Ag on Ag(100) at +2% strain, at 410 K and 100 ML/s
functional: PBE hop and exchange barriers with kinetic Monte Carlo
atoms swapped into the seed: 0.0 %